Task: estimate the MS2 result for a sheet of NiClI [R3m, No. 160] (2-layer slab).
Answer: magnetic moment per atom 0.67 μB per atom

Q: What does DFT (PBE) give for a (001)-oriented surface of CePtSi$_{2}$ [Cmcm, No. 63] (slab thickness = 4.2 Å)?
A: The magnetic moment per atom is 0.23 μB per atom.

Q: What does DFT-LDA give for a (100)-oriented surface of rutile chromium dioxide [P4$_{2}$/mnm, No. 136] (slab thickness = 6.6 Å)?
A: The magnetic moment per atom is 0.67 μB per atom.

Task: estimate the DFT (PBEsol) result for a (001)-oriented surface of TiV$_{3}$O$_{8}$ [Immm, No. 71] (slab thickness = 9.8 Å).
Answer: magnetic moment per atom 0.25 μB per atom